Calculated properties

crystal, symmetry, functional, ΔH_f [eV atom⁻¹]
UHf3C4, Pm-3m, DFT-r2SCAN, -0.8
Mg15V2O18, P-31m, DFT-HSE06, -2.8
NaSbS2, R3, DFT-r2SCAN, -0.7
Ba4Y2Au2ThO8, C2/m, DFT-r2SCAN, -3.0